First-principles data

Within optB88-vdW, MgZnO2 in P-6m2 (-3% biaxial strain in the (0001) plane, other dimensions held) is found to have a direction-averaged hole mass mh (harmonic mean) of 1.004 m_e, an energy relative to the unstrained structure of 24.16 meV/atom and an average in-plane normal stress (+ tensile, − compressive) of -11.88 GPa.